DFT results

Compound & Symmetry & System & Theory & Remark & Average electron effective mass [m0] \\
\hline
Zr$_{3}$GeO$_{8}$ & No. 12 & - & MS2 & - & 0.62 \\
lead(II) selenite (PbSeO$_{3}$) & - & nanosheet, -1.5% biaxial strain in its plane & r2SCAN+SOC & doubtful & 2.19 \\
AlInYN$_{3}$ & No. 156 & - & GGA-PBE & - & 0.43 \\
NaIO$_{2}$F$_{2}$ & No. 63 & - & LAK & doubtful & 1.73 \\
HfZr3O8 & I-42m & -1.5% biaxial strain in the (110) plane & r²SCAN & - & 0.82 \\
Al$_{2}$GaIn$_{4}$P$_{7}$ & No. 160 & - & GGA-PBE & - & 0.10 \\
Ag$_{2}$Li$_{3}$F$_{5}$ & No. 71 & - & r²SCAN & - & 0.95 \\
Ga2AlPAs2 & P3m1 & -1.5% biaxial strain in the (11-20) plane & AM05 & doubtful & 0.36 \\
Li$_{2}$HOCl & No. 62 & - & PBE+D3(BJ) & - & 0.57 \\
AlGaAg$_{2}$O$_{4}$ & No. 164 & - & GGA-PBEsol & - & 0.40 \\
ScSi2VO8 & I-4m2 & - & GGA-PBE & - & 2.58 \\
WMo3S3Te5 & Pm & +0.8% biaxial strain in the (001) plane & rev-vdW-DF2 & - & 0.69 \\